DFT results

Compound & Space group & System & Theory & Remark & Result \\
\hline
Pt3Cu4 & I4/mmm & (101) surface, 8.2 Å film & GGA-PBEsol & - & theoretical band gap E$_g$ 0.0 eV \\
MgZn5Te6 & P3m1 & Sb substituting for Te (site 5 of 6), 1 in 18 & HSE & doubtful: it includes the strain energy of another functional's geometry & ΔE$_{sub}$ 2.0 eV \\
Cs$_3$CoCl$_5$ & No. 140 & Br$_\text{Cl}$ (next to 1 Co), 1 out of 20 & r2SCAN+rVV10 & - & total spin magnetic moment of the cell 12 Bohr magnetons; maximum spin magnetic moment on a single atom 2.559 Bohr magnetons \\
YbCdSn & P-62m & (10-10) surface, 6.5 Å film & r²SCAN & - & γ$_{surf}$ 1.0 J m⁻² \\